DFT results

wurtzite ZnO (space group P63mc), Mg on Zn's site next to a vacancy of Zn, charge +1, spin 3/2, about Cs symmetry, nucleus: Zn with 4 O at 1.94 to 2.00 Å, 2.0 Å from the atom with the most spin, mean of 2 alike, the lower in isotropic coupling's size of 2 such by DD-PBE0 on HSE06 geometries (remark: the isotropic part lacks core polarization) → ⁶⁷Zn isotropic hyperfine interaction A_iso -6.31 MHz, axial hyperfine parameter b(⁶⁷Zn) (where A∥ = a + 2b) -0.63 MHz
ordered In₀.₇₅Al₀.₂₅As (space group P4̄3m, No. 215), Sn substitutional on As (Sn_As), ordered alloy by HSE06 hybrid DFT (remark: not checked against measurements) → zero-phonon line energy E_ZPL for capture of an electron by the defect with charge 0 0.53 eV, E_rel (e⁻ capture at q = 0) 0.21 eV, mean energy of the phonons coupled to electron capture by a center of charge 0 21 meV, lower limit on the Huang–Rhys factor for electron capture by a center of charge 0 10.1, classical CC-diagram barrier to nonradiative electron trapping by a defect of charge 0 0.12 eV, PL peak position for radiative electron capture by the 0 charge state 0.32 eV
entrance-channel complex of the gas-phase VOCl₃ + N₂H₄ → V(NH₂NH)(OH)Cl₃ addition, S = 0 by PW6B95-D3(BJ)//ωB97X-D3(BJ) (remark: not checked against measurements) → H − H(separated reactants) at 298 K -69.5 kJ mol⁻¹
α-cristobalite SiO₂(101) with 4.9 single Si-OH groups per nm², reaction O-H* + SiMe3Cl → O-SiMe3* + HCl (first ligand exchange), in-plane supercell area 1.63 nm² by r2SCAN+rVV10 (remark: this method missed its lab check on barriers) → ΔE‡ (from the adsorbed state) 1.03 eV, saddle-point energy relative to the separated reactants 0.46 eV, reverse barrier from the adsorbed products 1.02 eV, maximum uphill energy along the full pathway through desorption, from any state to any later one 1.03 eV
HfO₂ in the monoclinic P21/c structure, cation sublattice 6.25% occupied by Mo and 3.12% vacant to compensate the dopant charge, fully relaxed Hf₂₉Mo₂O₆₄ supercell, one special quasi-random structure by DFT-LDA → average clamped static dielectric constant 18.5, lowest principal static dielectric constant at constant strain 15.7, intermediate principal static dielectric constant (strain-clamped) 19.4, maximum principal value of the clamped static dielectric tensor (constant strain) 20.4
wurtzite cadmium monosulfide (space group P6₃mc, No. 186), interstitial Ni atom (Niᵢ) by r2SCAN+rVV10 with HSE06 band edges (remark: a lower state may be missing; such peaks were too low in GaN) → vertical emission energy for radiative hole capture by the 0 state 1.08 eV
the reaction NbCp2* + H* → Nb(Cp)* + CpH* on Si-terminated NbSi2(10-12) by rev-vdW-DF2 (remark: this method puts whole depositions too far uphill) → reaction energy E_rxn, non-interacting separate adsorbates -1.17 eV
polar Pca2₁ Hf₀.₅Zr₀.₅O₂ containing Mg on 3.12% of cation sites together with compensating O-site vacancies on 1.56% of O sites, single-domain (111) epitaxial film at -1% in-plane biaxial strain, single Zr₁₆Hf₁₅MgO₆₃ SQS, 1 ∥ long axis, 3 ∥ polarization defined relative to the fluorite phase by DFT-LDA (remark: not checked against measurements) → elastic modulus C44 86 GPa, elastic modulus C55 92 GPa, elastic modulus C66 128 GPa
N on O's site in amorphous In-Ga oxide (In:Ga = 3:1), at an O site originally bonded to Ga at 1.91 Å, In at 2.20 Å, In at 2.21 Å, In at 2.33 Å by DD-PBE0 (remark: a learned potential made the glass; not checked against measurements, and a related check on crystals missed; a single hole may be bound too weakly; one site in one model) → (1+/0) CTL below the CBM 0.29 eV, (0/1-) CTL below the CBM 1.62 eV, (1+/0) CTL above the VBM 2.73 eV, (0/1-) CTL above the VBM 1.40 eV
Sc/Nb co-substituted Pca2₁ HfO₂ (Sc on 3.12% of cation sites, Nb on 3.12% of cation sites), fully relaxed Hf₃₀ScNbO₆₄ supercell, one special quasi-random structure by r2SCAN meta-GGA (remark: not checked against measurements) → lattice parameter a 5.244 Å, cell parameter b 5.024 Å, lattice constant c 5.056 Å
8-formula-unit anatase TiO₂ supercell with 5 Hf substituted for Ti, single quasirandom supercell with P2 symmetry at zero stress by r2SCAN+rVV10 (remark: not checked against measurements) → ECoN(Hf) 5.9, maximum displacement d_max of Hf from its ideal site 0.06 Å, maximum displacement d_max of O from its ideal site 0.14 Å
amorphous Ga-Zn mixed oxide with a molar Ga-to-Zn ratio of 1:1, Zn atom (bonded to 4 O at 1.92 to 2.25 Å), quenched structure 2, no defects by r2SCAN meta-GGA (remark: such values missed their lab check; a learned potential made the glass) → ⁶⁷Zn C_Q 29.7 MHz, η (EFG) 0.44